According to r²SCAN+SOC, AgAu5Sc6 (010) [Cmmm] (7.2 Å thick) (remark: doubtful: it includes the strain energy of another functional's geometry) has a specific surface energy of 1.2 J/m2.
According to BLYP, Fe incorporated on the Ti sublattice in RhTi2 [I4/mmm] (1 in every 18 substituted) has a density of states within about 0.4 eV of the Fermi energy of 0.790 states/eV per atom, a spin polarization near the Fermi level of 7.52 %, a net spin magnetic moment per cell of 2.776 μ_B and a maximum local spin moment of 2.438 μ_B.